formula; space group; system; method; remark; result
pyrargyrite silver thioantimonite; -; p-type carriers; r²SCAN with spin–orbit coupling; The undoped crystal's own electrons and holes change the coefficient by 10 μV/K or more up to 10¹⁸ per cm³ at 900 K, and the second set's often at heavier doping and lower temperature too. Those values hang on the gap, and on giving electrons and holes the same relaxation time. r2SCAN usually makes a gap too narrow. HSE06 gives these bands a gap of 1.44 eV; "S (900 K, doping 1e+18 cm⁻³) 487 μV/K; S (900 K, doping 1e+19 cm⁻³) 352 μV/K; S (900 K, doping 1e+20 cm⁻³) 170 μV/K"
AgZnGaF6; #163; for T = 300 K; DFT-r2SCAN; -; "phonon frequency below which 50% of the heat is carried for a grain size of 100 nm 50 1/cm; phonon frequency below which 90% of the heat is carried for a grain size of 100 nm 213 1/cm"
CaBiO(CO3)F; #54; n-type conduction; r²SCAN with spin–orbit coupling; -; "S (300 K, doping 1e+18 cm⁻³) -490 μV/K; S (300 K, doping 1e+19 cm⁻³) -292 μV/K; S (300 K, doping 1e+20 cm⁻³) -107 μV/K; S (300 K, doping 1e+21 cm⁻³) -26 μV/K"
Y2Pd2In; #127; -; DFT-r2SCAN; -; "plasma energy ħω_p along a 3.1 eV; c-axis plasma frequency 4.3 eV"
Bi6TeO12; #148; n-type conduction; r²SCAN with spin–orbit coupling; -; "S (900 K, doping 1e+18 cm⁻³) -718 μV/K; S (900 K, doping 1e+19 cm⁻³) -519 μV/K; S (900 K, doping 1e+20 cm⁻³) -321 μV/K; S (900 K, doping 1e+21 cm⁻³) -122 μV/K"
Ba2PrSbO6; #225; p-type carriers; r²SCAN with spin–orbit coupling; -; "S (300 K, doping 1e+18 cm⁻³) 761 μV/K; S (300 K, doping 1e+19 cm⁻³) 563 μV/K; S (300 K, doping 1e+20 cm⁻³) 366 μV/K; S (300 K, doping 1e+21 cm⁻³) 177 μV/K"
ZnInGeAs3; #8; -; r²SCAN with spin–orbit coupling; The undoped crystal's own electrons and holes change the coefficient by 10 μV/K or more up to 10¹⁹ per cm³ at 300 K, up to 10¹⁹ at 600 K and up to 10²⁰ at 900 K, and the second set's often at heavier doping and lower temperature too. Those values, of which some even have their sign reversed, hang on the gap, and on giving electrons and holes the same relaxation time. r2SCAN usually makes a gap too narrow. HSE06 gives these bands a gap of 0.25 eV; "undoped Seebeck coefficient along the third-best conducting direction at 300 K -136 μV/K; undoped Seebeck coefficient along the third-best conducting direction at 600 K -136 μV/K; undoped Seebeck coefficient along the third-best conducting direction at 900 K -89 μV/K"
TiVO4; #12; -; r²SCAN+U; -; "pressure coefficient of the highest-frequency mode 3.9 cm-1/GPa; γi of the highest-frequency mode 0.78; minimum mode Grüneisen parameter γ_min (ω ≥ 50 cm-1) -1.6; B 177 GPa"